Calculated properties

hcp Co (space group P63/mmc), (0001) surface, 18.1 Å film / PBE / ⟨d_NN⟩ 2.448 Å / distance between the top and bottom atomic planes of the slab 16.04 Å / minimum atomic pair distance r_min 2.425 Å
GdFe2Ge2 (space group I4/mmm), (100) surface, 8.0 Å film / PBEsol / surface energy σ 1.9 J/m^2